{"formula": "Ag4Cu3FeF12 (silver copper iron fluoride)", "sg": "P-1, #2", "xc": "PBE+U", "net magnetization [μB/atom]": 0.15}
{"formula": "MnCa3Si2O8", "sg": "C2/c, #15", "xc": "r²SCAN", "net magnetization [μB/atom]": 0.36}
{"formula": "Li2Mn3BiO8 (lithium manganese bismuth oxide)", "sg": "R-3m, #166", "xc": "r²SCAN", "net magnetization [μB/atom]": 0.00}
{"formula": "Na2MnNiO4 (sodium manganese nickel oxide)", "sg": "I-4m2, #119", "xc": "PBEsol", "net magnetization [μB/atom]": 0.41}
{"formula": "nickel thiophosphate", "sg": "C2/m, #12", "case": "ε_biax = -1% in the (001) plane", "xc": "rev-vdW-DF2", "net magnetization [μB/atom]": 0.00}
{"formula": "intermetallic MnFe3Ni12", "sg": "P4/mmm, #123", "xc": "PBEsol", "net magnetization [μB/atom]": 1.20}
{"formula": "intermetallic FeCo9", "sg": "P-6m2, #187", "case": "uniaxial strain ε = +1.5% along [1-100]", "xc": "PBEsol", "net magnetization [μB/atom]": 1.68}
{"formula": "Ba2RuTaO6 (barium ruthenium tantalum oxide)", "sg": "P4/mmm, #123", "xc": "r²SCAN", "net magnetization [μB/atom]": 0.11}